Simulation summary

Formula; Space group; Case; Theory; Remark; Electron work function [eV]; experiment
δ′-Ti2N (0 0 1); I41/amd, tetragonal; film thickness 4.4 Å; DFT-PBE; -; 3.29; -
Pd (0 0 1); -; film thickness 9.8 Å; DFT-r2SCAN; -; 5.09; Pd (Fm-3m): work function = 4.97 eV (after 1000 h outgassing at 900 K, photoelectric)
orthorhombic MoPt (0 0 1); Pmma, orthorhombic; film thickness 4.9 Å; DFT-PBEsol; -; 5.19; -
tetragonal RuNiSi4 (1 0 1); P4/mmm, tetragonal; film thickness 6.4 Å; DFT-PBE; -; 5.00; -
monoclinic ordered TiGe0.5Si1.5 (0 0 1); P2/c, monoclinic; film thickness 4.3 Å; DFT-PBE; -; 3.94; -
monoclinic TiNbSiGe (0 1 0); Cm, monoclinic; film thickness 7.2 Å; DFT-r2SCAN; -; 4.20; -
Ta2Nb2CN3; P3m1; (11-20) surface, 4.5 Å film; DFT-r2SCAN; -; 4.11; -
monoclinic Pd7Se2 (0 1 0); P21/c, monoclinic; film thickness 10.7 Å; DFT-r2SCAN; -; 4.82; -
Ba2SrSi6; C2/m; (010) surface, 4.0 Å film; DFT-PBEsol; -; 3.59; -
monoclinic HfVS4; P2/m, monoclinic; isolated sheet, 4-layer slab; DFT (LDA); doubtful; 5.99; -
HfTe2; -; isolated sheet; DFT-HSE06; -; 4.71; -
MgAg3; -; (100)-oriented slab, about 8 Å thick, with zinc in place of the outermost magnesium; DFT-PBEsol; -; 4.37; -
tetragonal MnFeNi (1 1 0); I4mm, tetragonal; film thickness 8.6 Å; DFT-PBEsol; doubtful: the cells may be in different spin or electronic states, so their differences needn't come from the stated change; 4.43; -
AlSb; F-43m; (110) surface, 6.5 Å film; DFT-PBEsol; -; 4.97; work function = 4.86 eV (single crystal, (110) face, p-type, cleaved facet)
rhombohedral TiW4 (0001); R-3m, rhombohedral; film thickness 9.2 Å; revPBE; -; 3.51; -
monoclinic YSc4N5 (1 0 0); C2/m, monoclinic; film thickness 4.7 Å; revPBE; -; 3.10; -
delafossite CuInO2 (10-10); R-3m, rhombohedral; film thickness 3.9 Å; PBE+D3(BJ); -; 5.54; -
trigonal TiNbC (11-20); P3m1, trigonal; film thickness 7.6 Å; DFT-r2SCAN; -; 3.23; -
NbW2S3Se3; -; isolated sheet; DFT-PBEsol; -; 5.51; -
hexagonal MoPI; P63mc, hexagonal; isolated sheet, 2-layer slab; DFT (LDA); doubtful; 3.66; -
Hf4PtCd; C2/m; (100) surface, 16.9 Å film; DFT-r2SCAN; -; 4.20; -
monoclinic Ba2Ni5Ge4 (1 0 0); C2/m, monoclinic; film thickness 5.4 Å; DFT-r2SCAN; -; 3.00; -
FeB-type HfSi (1 0 0); Pnma, orthorhombic; film thickness 3.4 Å; DFT-PBE; -; 3.18; -
arsenopyrite-type RuSbTe (0 0 1); P21/c, monoclinic; film thickness 9.1 Å; DFT (LDA); -; 4.86; -
tetragonal IrCuAl2 (1 1 0); P4/mmm, tetragonal; film thickness 8.4 Å; DFT-PBE; -; 4.65; -
Te-I (0001); -; film thickness 7.9 Å; PBEsol+D3; -; 4.67; Te (P3121): work function = 4.73 eV (approximate, photoelectric threshold)
monoclinic CoNiSi2 (1 0 0); P21, monoclinic; film thickness 4.4 Å; DFT-PBEsol; -; 4.81; -
monoclinic MnFeGaAs (0 0 1); P21, monoclinic; film thickness 9.4 Å; DFT-PBEsol; doubtful; 4.46; -
tetragonal CuO (1 0 1); P42/mmc, tetragonal; film thickness 5.1 Å; DFT-PBEsol; -; 5.71; CuO (C2/c): work function = 5.34 eV (photoelectric threshold of semiconductor, surface possibly not fully clean)
ordered WTe0.75S1.25; -; isolated sheet; DFT-PBE; doubtful; 5.06; -
HfSeTe; P3m1; sheet, 2 layers; DFT (LDA); -; 5.10; -
trigonal SrAl2Si2 (10-11); P-3m1, trigonal; film thickness 9.8 Å; PBE+D3; -; 4.25; -